First-principles data

Calculations on the In0.25Ga0.75As–In0.25Al0.6875Ga0.0625As heterointerface grown on InP(001) with HSE06+SOC yield a conduction band step from In0.25Ga0.75As to In0.25Al0.6875Ga0.0625As of 0.702 eV, a valence band step from In0.25Al0.6875Ga0.0625As to In0.25Ga0.75As of 0.388 eV, a calculated Eg(In0.25Ga0.75As) of 0.609 eV and a calculated Eg(In0.25Al0.6875Ga0.0625As) of 1.699 eV.
With r2SCAN+rVV10, we obtain for the ZrRu(100) (Pm-3m)/Rh2O3(100) (Pbcn) interface a shortest interatomic distance across the interface of 2.10 Å and a potential step due to the interface dipole of -0.26 eV.
With r2SCAN+rVV10 with HSE06 band edges, we obtain for Im-3m W(110) on P63mc AlN(11-20) (remark: this method failed a lab check: a barrier's change between two metals on one substrate) an n-SBH of 2.50 eV and a p-SBH of 3.14 eV.
Calculations on the Ti5Si3(10-11) (P63/mcm)/Ba2ZnBi2(011) (Ibam) interface with r2SCAN+rVV10 with HSE06 band edges (remark: this method failed a lab check: a barrier's change between two metals on one substrate) yield an n-SBH of 0.13 eV and a p-SBH of -0.10 eV.